DFT results

Formula & Case & Functional & Remark & Transition-state energy (relative to the separated reactants) [eV] & Activation barrier (from the adsorbed state) [eV] \\
\hline
amorphous WO3 with 4.1 OH per nm² (a model of tungsten's native oxide) & reaction [C4H12NSi]H* + MoO2Cl2 → [C4H12NSi]MoO2Cl* + HCl at a full inhibitor layer of bis(dimethylamino)dimethylsilane (bound by SiMe2(NMe2)2 + 2 H* → SiC4H13N* + C2H7N; 2.0 per nm²), 1.46 nm² cell & optB88-vdW//r2SCAN+rVV10 & not checked against measurements; from a constrained structure, not a true saddle; one patch of a glass that a learned potential made; other bonds change too; the reference layer relaxed to a lower form & -0.01 & 0.92 \\